{"formula": "YLuSi₂O₇", "sg": "C2/m, no. 12", "xc": "PET-OMat-S (machine-learned potential)", "volume [Å³ per atom]": 13.0}
{"formula": "iridium oxide", "sg": "P4₂/mnm, no. 136", "case": "uniaxial [001] strain of -1.5%", "xc": "DFT-PBEsol", "lattice constant a [Å]": 4.492, "lattice constant c [Å]": 3.103, "density [g/cm³]": 11.89, "mean distance to the nearest neighbour [Å]": 1.951, "shortest distance from O to its first shell of neighbours [Å]": 1.951, "longest distance from O to its first shell of neighbours [Å]": 1.977, "experimental value": "unstrained IrO2 (rutile, P42/mnm): a = 4.49, c = 3.14 Å; unstrained IrO2 (tetragonal, P42/mnm): density 11.7 g/cm³ (298 K)"}
{"formula": "Pb2MgSe2Te", "sg": "P-3m1", "case": "+2.4% uniaxial strain along [0001]", "xc": "DFT-PBEsol", "remark": "doubtful: the gap is so narrow that the bands may be inverted", "mean electron effective mass [electron masses]": 0.21}
{"formula": "GeSnSe₄", "case": "atomically thin sheet, +0.8% in-plane biaxial strain", "xc": "DFT (LDA)", "energy relative to the unstrained cell [meV/atom]": 1.292, "mean in-plane stress, positive in tension [N/m]": 0.738}
{"formula": "SnZnTe₂", "case": "atomically thin sheet, +1.5% in-plane biaxial strain", "xc": "HSE06@PBE", "theoretical smallest direct gap [eV]": 1.898}
{"formula": "TiVO₄", "sg": "Cm, no. 8", "case": "uniaxial [010] strain of +2%", "xc": "MACE-MPA-0 (machine-learned potential)", "energy relative to the unstrained cell [meV/atom]": 2.435, "uniaxial stress, positive in tension [GPa]": 3.215}
{"formula": "chalcopyrite-type LiPN₂", "case": "(001) plane strained biaxially by -1.5%", "xc": "HSE06@PBE", "theoretical band gap [eV]": 5.09}
{"formula": "PbSiPAs", "sg": "R3m", "xc": "rev-vdW-DF2", "volume [Å³ per atom]": 23.5}